DFT results

crystal & symmetry & case & functional & remark & highest stable charge state [e] & lowest stable net charge [e] \\
\hline
HfO2 & Pca21 & Y on Hf's site next to a vacancy of O & DFT-HSE06 & shallow levels aren't counted & 2 & -3 \\
4H-carborundum & - & pair made of a germanium atom occupying a silicon lattice site and interstitial hydrogen (Ge_Si–H_i) & DFT-HSE06 & shallow levels aren't counted & 1 & -1 \\